Calculated properties

| formula | case | method | remark | result |
|---|---|---|---|---|
| β-Si3N4(0001) surface with 6.0 NH2 and 6.0 NH groups per nm² | Si atom (in Cl2HSi; bonded to H and 2 Cl, and to N of the surface) of the adsorbed product of the step N-H* + SiHCl3 → N-SiHCl2* + HCl, coverage = 0.67/nm2 | r2SCAN ΔSCF on r2SCAN+rVV10 geometries | its lab check passed, but had no case like this; the product may have lower forms | Si 2p3/2 binding energy (referenced to the vacuum level of the adsorbate-free surface, calibrated to one measured line) 106.66 eV; Si 2p3/2 relative binding energy (substrate line set to zero) 1.99 eV; initial-state contribution to the Si 2p3/2 core-level shift relative to the substrate peak 1.60 eV; final-state (screening) contribution to the Si 2p3/2 binding energy shift from the substrate line 0.39 eV |
| bare Si(100), with buckled dimers (p(2×2)) | surface Si atom (bonded to 3 Si, and to Si of the adsorbate; 0.3 Å below the adsorbate-free surface's top heavy atom) beside intact adsorbed Si2Cl6, coverage 0.85 per nm² | r2SCAN ΔSCF on r2SCAN+rVV10 geometries | its lab check passed, but had no case like this; at best metastable, as a reacted form is lower | Si 2p3/2 binding energy (referenced to the vacuum level of the adsorbate-free surface, calibrated to one measured line) 104.43 eV; Si 2p3/2 relative binding energy (substrate line set to zero) 0.19 eV; initial-state contribution to the Si 2p3/2 core-level shift relative to the substrate peak 0.16 eV; final-state (screening) contribution to the Si 2p3/2 binding energy shift from the substrate line 0.03 eV |
| clean NiSi(010) (Pnma setting, b the shortest axis) | surface Si atom (bonded to 4 Ni and Si, and to Cl of the adsorbate; 0.1 Å above the adsorbate-free surface's top heavy atom) beside reacted SiCl4 (split into Cl3Si (on Ni and Si) and Cl (on Si)), coverage = 0.89/nm2 | r2SCAN ΔSCF on r2SCAN+rVV10 geometries | its lab check passed, but had no case like this; the thin slab distorts; the surface is metastable, as it has a lower form; other products may be lower | BE(Si 2p3/2) relative to the Fermi edge with single-line experimental calibration 99.84 eV; Si 2p3/2 relative binding energy (substrate line set to zero) 0.27 eV; initial-state contribution to the Si 2p3/2 core-level shift relative to the substrate peak 0.18 eV; final-state (screening) contribution to the Si 2p3/2 binding energy shift from the substrate line 0.09 eV |
| dried non-crystalline SiO2 with strained, surface-exposed Si and free OH at an areal density of 1.4 nm⁻² | surface Si atom (bonded to 4 O, and to C of the adsorbate; 1.5 Å below the adsorbate-free surface's top heavy atom) beside intact adsorbed 1,3-dimethylimidazol-2-ylidene, coverage = 0.69/nm2 | PBEsol ΔSCF on r2SCAN+rVV10 geometries | its lab check passed, but had no case like this; one small patch, and a learned potential made the glass; the surface is metastable, as it has a lower form | Si 2p3/2 binding energy (referenced to the vacuum level of the adsorbate-free surface, calibrated to one measured line) 108.45 eV; Si 2p3/2 relative binding energy (substrate line set to zero) -0.12 eV |
| CoSi2(111) without adsorbates, its outer trilayer consisting of one Co plane between two Si planes | Si atom (bonded to 2 F, and to Co and Si of the surface) of intact adsorbed SiF2, coverage = 0.91/nm2 | PBEsol ΔSCF on r2SCAN+rVV10 geometries | its lab check passed, but had no case like this | BE(Si 2p3/2) relative to the Fermi edge with single-line experimental calibration 101.14 eV; Si 2p3/2 relative binding energy (substrate line set to zero) 1.56 eV |